First-principles data

Compound, Space group, Case, Method, Result
W2TiO, P4/nmm, -, r2SCAN+rVV10, calculated density 13.94 g/cm³; cohesive energy per atom 7.42 eV/atom; DOS(EF) 0.243 per eV per atom
Rh2RuLaSi2, Imma, spin-orbit: if heavy, isotropic Eliashberg theory in r2SCAN, "superconducting critical temperature Tc (isotropic Migdal–Eliashberg, r2SCAN, with any spin–orbit coupling correction) 0.4 K"
RuMo5, P-3m1, (10-13) face, r2SCAN+rVV10, surface energy 3.25 J m⁻²
In6Cu3TlSiTe13, P1, -, "an optimally tuned hybrid (PBE-based, with a spin-orbit correction)", excess of the minimum direct energy gap over Eg as predicted by the optimally tuned hybrid 0.00 eV
InLiSi, F-43m, -, r2SCAN+rVV10, calculated density 4.15 g/cm³; energy above the lowest-energy combination of other phases 38 meV atom⁻¹; cohesive energy per atom 3.23 eV/atom
VTa2Si6, C222, -, revTPSS, average volume per atom 13.7 Å^3/atom
Pt2PdNi3O9, P3c1, -, r2SCAN+U, average volume per atom 10.4 Å^3/atom
SnGe6Si, I-42m, "gap: own, wavelength: 365, period: 100, width: 30, height: 150", "Meep, on r2SCAN", wire-grid PER at 365 nm 55.6 dB; TM transmittance of the wire-grid polarizer at 365 nm 56 %